Within HSE06 on r²SCAN geometries, an O atom (bonded to 1 In and 2 Ga; 3.86 Å from the defect) at an O vacancy (charge +2; the missing O was bonded to 1 In and 2 Ga; nearest metals Ga at 2.1 Å, In at 2.2 Å, Ga at 2.4 Å, Zn at 3.0 Å and Ga at 3.0 Å) in amorphous phase of InGaZnO4 (270 K/ps quench) (remark: such values missed their lab check; a learned potential made the glass; includes a lasting rearrangement of the glass) is found to have a C_Q(¹⁷O) of 4.96 MHz.